| Crystal | Symmetry | Case | Method | Remark | Result |
|---|---|---|---|---|---|
| orthorhombic V$_{2}$AuS$_{4}$ | Imm2 | (110) facet, 15.3-Å-thick slab | HSE12s | - | calculated bandgap 0.00 eV |
| C15 YbAl$_{2}$ | - | Ni atom occupying an Al lattice site (NiAl), site fraction 1/16 | r2SCAN | doubtful | mean density of states in a window of roughly ±0.4 eV centred on E$_{F}$ 3.027 states/eV per atom |
| rhombohedral ordered Mg$_{0.5}$Cd$_{0.5}$I$_{2}$ | R-3m | In atom occupying a Cd lattice site (InCd), site fraction 1/4 | DSH | doubtful: the k-mesh, or the interpolation on it, may be too coarse | total magnetic moment per cell 0.500 μB; maximum atom-resolved spin moment 0.196 μB |
| hexagonal Ti$_{4}$N$_{2}$PSb | P-6m2 | O atom occupying a P lattice site (OP), site fraction 1/4 | HISS | - | mean density of states in a window of roughly ±0.4 eV centred on E$_{F}$ 0.397 states/eV per atom |
| Pd$_{5}$SnTe$_{2}$ | - | neutral Pd antisite on the Sn site (PdSn) in a sheet, calculated in a cell of 32 atoms | HSE06 | - | workfunction 4.70 eV |
| trigonal Ta$_{4}$V$_{2}$C$_{3}$ | P3m1 | Hf atom occupying a Ta lattice site (Hf$_{\mathrm{Ta}}$) (site 3 of 4), site fraction 1/16 | HSE06 | - | mean density of states in a window of roughly ±0.4 eV centred on E$_{F}$ 0.258 states/eV per atom |
| monoclinic Tl$_{2}$Pb$_{2}$Se$_{3}$ | C2/m | (110) facet, 4.1-Å-thick slab | HSE06 | - | electron affinity χ 3.15 eV |
| trigonal Sc$_{3}$Au$_{2}$Cu | P-3m1 | Hf atom occupying a Sc lattice site (HfSc) (next to 4 Au and 4 Cu), 16.7% Hf substitution | LDA | - | mean density of states in a window of roughly ±0.4 eV centred on E$_{F}$ 0.909 states/eV per atom |
| tetragonal Zr$_{3}$Co$_{2}$Cu | P4/mmm | - | optPBE-vdW | - | mean density of states in a window of roughly ±0.2 eV centred on E$_{F}$ 1.036 states/eV per atom |
| InGa$_{2}$Te$_{3}$ | - | neutral vacancy on the Te sublattice (VTe) (site 2 of 6) in a sheet, calculated in a cell of 36 atoms | HSE06 | doubtful | electron affinity χ 3.57 eV |
| WIrRh | - | (010)-oriented slab, approximately 9 Å thick, indexed in the unit cell of the ordered structure | HSE06 | - | calculated bandgap 0.00 eV |
| tetragonal Ga$_{2}$Al$_{3}$As$_{3}$Sb$_{2}$ | I-4m2 | - | GAM | - | m$_{e}$* 0.07 mₑ |